First-principles data

KBiSe2 (space group R3m), at 1.5 GPa | r2SCAN | static dielectric constant 32.3
Ca4Zn (space group No. 139) | r2SCAN | average volume per atom 35.2 Å³ per atom